Au2Nb [P6/mmm, #191], substitutional Cd on the Nb site (CdNb), substituted fraction x = 1/9
functional: r²SCAN+SOC
remark: doubtful
energy of substitution: 0.97 eV

Zr2N2O [I4/mmm], (100) surface, 10.0 Å film
functional: hybrid DFT (HSE06)
calculated band gap Eg: 3.13 eV

BaCrS2 [P4/nmm, #129]
functional: DFT (r2SCAN)
remark: doubtful: it includes the strain energy of another functional's geometry
formation energy: -1.64 eV per atom

NbPd7 [I4/mmm, #139]
functional: PET-MAD-S 1.6 (machine-learned potential)
Voigt–Reuss–Hill shear modulus: 63.54 GPa
VRH Young's modulus: 169.8 GPa
elastic stiffness c11: 229.6 GPa
elastic stiffness c12: 143.2 GPa
elastic stiffness c13: 146.9 GPa
elastic stiffness c33: 226.0 GPa

(100)-oriented PtRh2Ru surface [I-4m2, #119], 5.7 Å slab
functional: DFT (PBEsol)
vacuum work function: 5.17 eV

ordered W0.5Mo0.5S1.5Se0.5 [P2/m, #10]
functional: LAK
remark: doubtful
average electron effective mass: 0.60 m_e

(110)-oriented NiSe2 surface [I41/amd, #141], 9.7 Å slab
functional: hybrid DFT (HSE06)
DOS near EF (about ±0.2 eV): 0.449 states/eV per atom

As3Cu4GeSr2 [P-4m2, #115], neutral Ge on the As site (GeAs) (5-fold site), 30-atom cell, μi = μi(pure element)
functional: hybrid DFT (HSE06)
remark: doubtful: it includes the strain energy of another functional's geometry
energy of formation: 1.16 eV

MoReSe4 [Cm, #8], ultrathin sheet, layer number N = 1
functional: r²SCAN+D3(BJ)
vacuum work function: 4.46 eV

AuPt2Zn6 [C2/m, #12], substitutional Al on the Zn site (AlZn) (next to 3 Au, 4 Pt and 5 Zn), substituted fraction x = 1/24
functional: DFT (PBEsol)
DOS near EF (about ±0.4 eV): 0.260 states/eV per atom

(11-20)-oriented NaRhSe2 surface [R-3m, #166], 9.4 Å slab
functional: DFT (r2SCAN)
surface energy per unit area: 0.91 J m⁻²

In3Ga2AlN6 [R3], Cd substituting for Ga (site 1 of 2), 1 in 4
functional: DFT (PBEsol)
calculated ε(lowest unoccupied) − ε(highest occupied): 0.000 eV